First-principles data

Ca3LaAu4 [No. 229], neutral V_Au, pure-element reservoirs, 32-atom supercell | DFT (r2SCAN) | defect formation energy 1.59 eV
In6AlSb7 [No. 1], neutral V_In (site 4 of 6), pure-element reservoirs, 28-atom supercell | optB88-vdW (remark: doubtful) | defect formation energy 2.02 eV
In2TeSe [No. 166], neutral V_Te, pure-element reservoirs, 28-atom supercell | DFT-PBEsol | defect formation energy 1.22 eV
Ba2F2BrI [P4mm], neutral F interstitial, 24-atom cell, from the pure elements | hybrid DFT (HSE06) (remark: doubtful: it includes the strain energy of another functional's geometry) | defect formation energy -0.87 eV